Simulation summary

Within DFT-HSE06, CsScTe2 in R-3m is found to have a volume of 36.0 Å³/atom.
The (100) surface of half-Heusler ZrIrAs in F-43m was studied in DFT-r2SCAN, where its surface energy γ equals 1.96 J/m².
the TiMoC2 (20-23) surface in P63/mmc, #194 was studied in DFT-r2SCAN, where its surface energy γ equals 2.90 J/m².
Within HSEsol, NaCuMgTe2 in P3m1, #156 is found to have a calculated E_gap of 1.91 eV.
Within DFT-HSE06, Ba4Ag2As2SeS in P-3m1 is found to have a calculated Eg (direct) of 1.28 eV.
KThIr3Si3 in P4/nmm, #129 was studied in r²SCAN+rVV10, where its magnetic moment equals 0.00 Bohr magnetons per atom.
Rb4Ta5W10N20 in Amm2 was studied in r²SCAN+rVV10, where its ΔEf equals -0.80 eV atom⁻¹.
The (0001) surface of Hf8Ti24CuC20S16 in P3m1 (slab: large) was studied in DFT-r2SCAN, where its O adsorption energy (r2SCAN) equals 2.07 eV.